First-principles data

orthorhombic La2PdH2O2 (space group Cmce) / DFT-r2SCAN / magnetic moment: 0.0 μB per atom
triclinic Cu2Hg3S4 (space group P-1) / r2SCAN+rVV10 / magnetic moment: 0.0 μB per atom